1. the gas-phase reaction W(CO)5(py) → W(CO)5 + pyridine, py: pyridine: a collision-limit estimate on r2SCAN-D4//PBE0-D3(BJ) (remark: not checked against measurements) log10 of an upper bound on the high-pressure rate constant in s⁻¹ (200 °C) 1.2, log10 of an upper bound on the high-pressure rate constant in s⁻¹ (300 °C) 4.3, log10 of an upper bound on the high-pressure rate constant in s⁻¹ (400 °C) 6.5
2. gas-phase reaction Ru(CO)4(thf) → Ru(CO)4 + THF, thf: tetrahydrofuran: a collision-limit estimate on PBE0-D3(BJ) (remark: not checked against measurements; at the collision or kT/h limit) log10 of an upper bound on the high-pressure rate constant in s⁻¹ (300 °C) 13.1
3. gas-phase reaction Bi(NEt2)3 → Bi(NEt2)2 + NEt2: a collision-limit estimate on PBE0-D3(BJ) (remark: not checked against measurements) log10 of an upper bound on the high-pressure rate constant in s⁻¹ (200 °C) 1.7, log10 of an upper bound on the high-pressure rate constant in s⁻¹ (300 °C) 5.0, log10 of an upper bound on the high-pressure rate constant in s⁻¹ (400 °C) 7.3
4. gas-phase reaction W(iBu)Cl5 → WCl5 + iBu: a collision-limit estimate on r2SCAN-D4//PBE0-D3(BJ) (remark: not checked against measurements; spin-orbit coupling is treated only roughly; at the collision or kT/h limit) log10 of an upper bound on the high-pressure rate constant in s⁻¹ (400 °C) 13.1